Within RPA (VASP, free layers: 2, k points: 12, layers: 6), O/Cu(111) at +5% strain is found to have an O adatom adsorption energy (1/4 ML) of -1.90 eV.
atomic oxygen on the Ru monolayer supported on Ir(111) at a strain of +4% was studied in r2SCAN (VASP, free layers: 2, k points: 12, layers: 4), where its O adatom adsorption energy (1/4 ML) equals -3.35 eV and its differential O chemisorption energy (1/4 → 1/2 ML) equals -2.63 eV.
O/Nb(110) at +2% strain was studied in HSE06 (VASP, free layers: 3, layers: 6), where its O adatom adsorption energy (1/4 ML) equals -5.13 eV and its adsorption-induced work-function shift ΔΦ at θ = 1/4 ML equals -0.27 eV.
atomic oxygen on the Co monolayer supported on Ni(111) at a strain of +1% was studied in BEEF-vdW (VASP), where its O adatom adsorption energy (1/4 ML) equals -2.52 eV.
O adsorbed on monolayer Pd on Ir(111) was studied in r2SCAN (our DFT code, free layers: 2, k points: 12, layers: 4), where its O adatom adsorption energy (1/4 ML) equals -1.18 eV and its adsorption-induced work-function shift ΔΦ at θ = 1/4 ML equals 0.82 eV.
Within RPA (GPAW, free layers: 2, layers: 4), an oxygen adlayer on a Pt(111) slab at +2.5% strain with the second metal layer replaced by Ir is found to have an O adatom adsorption energy (1/4 ML) of -1.08 eV and a differential O chemisorption energy (1/4 → 1/2 ML) of -0.82 eV.
Within the mean of r2SCAN and BEEF-vdW, atomic oxygen on the Ir monolayer supported on Rh(111) at a strain of -2% is found to have an O adatom adsorption energy (1/4 ML) of -1.43 eV and an energy of surface–subsurface layer interchange in the presence of chemisorbed O of -0.21 eV per atom.
O/Tc(0001) at -2% strain was studied in HSE06 (our DFT code, free layers: 2, k points: 12, layers: 4), where its O adatom adsorption energy (1/4 ML) equals -3.50 eV, its differential O chemisorption energy (1/4 → 1/2 ML) equals -3.19 eV and its adsorption-induced work-function shift ΔΦ at θ = 1/4 ML equals 0.42 eV.